Computed values

Zr2Ti3Sn4 in P63/mcm by PBE -> cell volume per atom 20.6 Å^3/atom
RuCrP4 in P2/m, No. 10 by HSE06 -> calculated E_g (direct) 1.18 eV
MnCaGe2O6 in C2/c, No. 15 by r2SCAN+U -> formation energy from the elements -2.33 eV per atom
SnIrHf in P-62c, No. 190 by PBE -> formation energy from the elements -0.69 eV per atom
Mo2P3 in P-6m2, No. 187 by r2SCAN -> D_calc 6.07 g/cm³, energy above the convex hull of competing phases 10 meV/atom, atomization energy per atom 4.89 eV per atom, Fermi-level density of states 0.18 per eV per atom
Tc4Cu3AcO12 in Im-3, No. 204 by r2SCAN -> cell volume per atom 10.9 Å^3/atom
HfBi2O4F2 in I4/mmm, No. 139 by HSE06 -> calculated E_g (direct) 4.56 eV
Li2HgCl4 in I-42m by HSEsol -> cell volume per atom 24.5 Å^3/atom